Computed values

At the HSE06 level, KO3Br (P2_1/m) (on the lattice of KO3Cl) shows a calculated band gap of 5.7 eV.